Simulation summary

r2SCAN+SOC gives TiMoC (Pmn21) a formation energy from the elements of -0.58 eV atom⁻¹.

RPA@r2SCAN gives TiOs2Sn (Fm-3m) a formation energy from the elements of -0.31 eV atom⁻¹.

HSE predicts that Ga4AlP2Sb3 (Cm) has a formation energy from the elements of -0.34 eV atom⁻¹.

r²SCAN predicts that SrIrGe2 (R-3m) has a formation energy from the elements of -0.59 eV atom⁻¹.

MS0 gives SrLa2Se3 (P-3m1) a formation energy from the elements of -2.12 eV atom⁻¹.

GGA-PBEsol gives Li3ScBi2 (P-3m1) a formation energy from the elements of -0.62 eV atom⁻¹.

r²SCAN predicts that HfPd2Si2 (I4/mmm) (remark: doubtful: it includes the strain energy of another functional's geometry) has a formation energy from the elements of -0.71 eV atom⁻¹.

GGA-PBEsol predicts that Pd2AuZn6 (P-62m) has a formation energy from the elements of -0.29 eV atom⁻¹.

HSE predicts that Cs2PbI4 (C2/m) has a formation energy from the elements of -1.36 eV atom⁻¹.

r²SCAN gives TiWCN (I41md) a formation energy from the elements of -0.77 eV atom⁻¹.

HSE gives CdLuAsS (R3m) a formation energy from the elements of -0.99 eV atom⁻¹.

SevenNet-l3i5 (machine-learned potential) predicts that Mg4ZnO5 (I4/m) has a formation energy from the elements of -2.43 eV atom⁻¹.

PET-OMat-S (machine-learned potential) predicts that ZrTiZn (I4mm) has a formation energy from the elements of -0.16 eV atom⁻¹.

r²SCAN gives Cu3N (P6322) a formation energy from the elements of 0.39 eV atom⁻¹. As measured, Cu3N (D0_9, Pm-3m) has a formation enthalpy of 74.4 kJ/mol, or 0.193 eV/atom (298.15 K).

optB88-vdW predicts that SrTi2C2 (I4/mmm) has a formation energy from the elements of -0.34 eV atom⁻¹.

vdW-DF-cx gives ZrNb2ReS8 (P3m1) (remark: doubtful: it includes the strain energy of another functional's geometry) a formation energy from the elements of -1.13 eV atom⁻¹.

PBEsol+D3(BJ)-ATM predicts that Rb2SeCl4IBr (I4mm) has a formation energy from the elements of -1.27 eV atom⁻¹.

GGA-PBEsol predicts that In2Al4As3PSb2 (C2) has a formation energy from the elements of -0.25 eV atom⁻¹.

r2SCAN+rVV10 gives Co2PdAl3 (P4/mmm) (remark: doubtful: it includes the strain energy of another functional's geometry) a formation energy from the elements of -0.65 eV atom⁻¹.

PET-OMat-S (machine-learned potential) gives Mg2HgZn3S6 (P3m1) a formation energy from the elements of -0.88 eV atom⁻¹.

r2SCAN-L gives Ca2FeO2F2 (I4/mmm) (remark: doubtful: it includes the strain energy of another functional's geometry) a formation energy from the elements of -2.97 eV atom⁻¹.

HSE gives NbNiCuAl (F-43m) (remark: doubtful: it includes the strain energy of another functional's geometry) a formation energy from the elements of -0.30 eV atom⁻¹.

SevenNet-l3i5 (machine-learned potential) predicts that Ba2CaRuSe6 (I4/m) has a formation energy from the elements of -1.15 eV atom⁻¹.

r²SCAN gives TiRu2IrAl2 (Cmmm) a formation energy from the elements of -0.94 eV atom⁻¹.